{"formula": "chlorine vacancy in free-standing single-layer BiOCl", "xc": "HSE06", "lowest-energy charge state for a mid-gap Fermi level [e]": 1, "maximum stable charge state [e]": 1, "most negative thermodynamically stable charge [e]": -1}
{"formula": "W on Se's site in free-standing monolayer WSe2 (2H) under 4% biaxial tension", "xc": "rev-vdW-DF2", "lowest-energy charge state for a mid-gap Fermi level [e]": 0.00}
{"formula": "Cl on S's site in free-standing monolayer 1T-SnS2", "xc": "HSE06", "lowest-energy charge state for a mid-gap Fermi level [e]": 1, "maximum stable charge state [e]": 1, "most negative thermodynamically stable charge [e]": 0.00}
{"formula": "O_S–V_S complex with the vacancy across the layer in free-standing monolayer 2H-MoS2", "xc": "dielectric-dependent range-separated hybrid r2SCAN", "lowest-energy charge state for a mid-gap Fermi level [e]": 0.00, "maximum stable charge state [e]": 1, "most negative thermodynamically stable charge [e]": -1}
{"formula": "Pd_Te in free-standing monolayer 2H-MoTe2", "xc": "dielectric-dependent range-separated hybrid r2SCAN", "remark": "a charge is only barely stable", "lowest-energy charge state for a mid-gap Fermi level [e]": 0.00, "maximum stable charge state [e]": 1, "most negative thermodynamically stable charge [e]": -1}
{"formula": "substitutional Hf on the Ti site in freestanding TiS3 monolayer", "xc": "rev-vdW-DF2", "lowest-energy charge state for a mid-gap Fermi level [e]": 0.00}
{"formula": "substitutional Ge on the S site in freestanding 1T-HfS2 monolayer", "xc": "dielectric-dependent range-separated hybrid r2SCAN", "remark": "a further charge may be stable", "lowest-energy charge state for a mid-gap Fermi level [e]": 2, "maximum stable charge state [e]": 2, "most negative thermodynamically stable charge [e]": -2}
{"formula": "Rh_Pd substitutional impurity in unsupported 2D penta-PdSe2", "xc": "r2SCAN+rVV10", "lowest-energy charge state for a mid-gap Fermi level [e]": 0.00}
{"formula": "an adatom of W on free-standing monolayer 2H-WTe2", "xc": "dielectric-dependent range-separated hybrid r2SCAN", "remark": "a charge is only barely stable", "lowest-energy charge state for a mid-gap Fermi level [e]": 0.00, "maximum stable charge state [e]": 1, "most negative thermodynamically stable charge [e]": -1}
{"formula": "As on N's site in free-standing monolayer h-BN", "xc": "HSE06", "lowest-energy charge state for a mid-gap Fermi level [e]": 0.00, "sole stable charge state [e]": 0.00}
{"formula": "substitutional N at one S site next to a vacant S site in the same S plane of freestanding single-layer 2H-WS2", "xc": "r2SCAN+rVV10", "lowest-energy charge state for a mid-gap Fermi level [e]": -1}
{"formula": "Te_Se in free-standing monolayer 2H-MoSe2", "xc": "HSE06", "lowest-energy charge state for a mid-gap Fermi level [e]": 0.00, "sole stable charge state [e]": 0.00}
{"formula": "single H adatom on a suspended Sb monolayer with the buckled hexagonal structure", "xc": "HSE06", "lowest-energy charge state for a mid-gap Fermi level [e]": 0.00, "maximum stable charge state [e]": 1, "most negative thermodynamically stable charge [e]": -1}
{"formula": "monolayer puckered SnSe (free-standing) containing Sn_Se", "xc": "dielectric-dependent range-separated hybrid r2SCAN", "remark": "a charge is only barely stable", "lowest-energy charge state for a mid-gap Fermi level [e]": 0.00, "maximum stable charge state [e]": 2, "most negative thermodynamically stable charge [e]": -2}
{"formula": "Ti adatom on a freestanding 1T-phase PtS2 monolayer", "xc": "dielectric-dependent range-separated hybrid r2SCAN", "lowest-energy charge state for a mid-gap Fermi level [e]": 0.00, "maximum stable charge state [e]": 2, "most negative thermodynamically stable charge [e]": -1}
{"formula": "substitutional Te on the S site in freestanding 1T-ZrS2 monolayer", "xc": "dielectric-dependent range-separated hybrid r2SCAN", "lowest-energy charge state for a mid-gap Fermi level [e]": 0.00, "maximum stable charge state [e]": 2, "most negative thermodynamically stable charge [e]": 0.00}
{"formula": "vacancy at a Ge site in free-standing monolayer puckered GeSe", "xc": "dielectric-dependent range-separated hybrid r2SCAN", "remark": "a charge is only barely stable", "lowest-energy charge state for a mid-gap Fermi level [e]": 0.00, "maximum stable charge state [e]": 2, "most negative thermodynamically stable charge [e]": -2}
{"formula": "I_P in single-layer phosphorene without substrate", "xc": "rev-vdW-DF2", "lowest-energy charge state for a mid-gap Fermi level [e]": 0.00}
{"formula": "S on W's site in free-standing monolayer WSSe (Janus 2H)", "xc": "r2SCAN+rVV10", "lowest-energy charge state for a mid-gap Fermi level [e]": 0.00}
{"formula": "Sb on Ge's site in free-standing monolayer GeS (puckered)", "xc": "rev-vdW-DF2", "lowest-energy charge state for a mid-gap Fermi level [e]": 1}
{"formula": "Zn on Ga's site in free-standing monolayer GaTe", "xc": "rev-vdW-DF2", "lowest-energy charge state for a mid-gap Fermi level [e]": -1}